{"formula": "Fe2P2O7", "sg": "C2/m", "xc": "r²SCAN+U", "ΔH_f [eV per atom]": -2.2}
{"formula": "TeClF5", "sg": "Cmcm", "xc": "r²SCAN+D4", "ΔH_f [eV per atom]": -1.9}